Crystal, Symmetry, Case, Theory, Formation energy E_f [eV]
trigonal Nb6FeSn2, "P31m, no. 157", "neutral Nb vacancy (13-fold site), 27-atom simulation cell, with respect to the elemental phases", r2SCAN, 1.95